isolated ZrO<sub>2</sub>(111) slab of 5 cation planes built from the cubic P-43m phase, bare slab, symmetry preserved by r²SCAN on r²SCAN+rVV10 geometries (remark: not checked against measurements) => E(parent bulk) − E(monoclinic P21/c bulk) 112.2 meV per cation
freestanding nanosheet of polar Pmn2_1-phase HfO<sub>2</sub> with (011) faces and 5 cation layers, indexed on a 3.4 × 5.1 × 3.8 Å cell, 1×2 cell, with 1 × (O²⁻ added on the positive face and O²⁻ taken off on the negative face) per 87 Å² cell by r²SCAN+rVV10 (remark: not checked against measurements) => E(parent bulk) − E(monoclinic P21/c bulk) 109.9 meV per cation